Calculations on Hg$_8$Mg$_2$S$_7$SeTe$_2$ (C2) with MS1 (remark: doubtful: it includes the strain energy of another functional's geometry) yield an E$_{mix}$ (ref. MgHg$_4$S$_4$Te and MgHg$_4$Se$_4$Te, both I$\bar{4}$m2) of -6.349 meV/atom.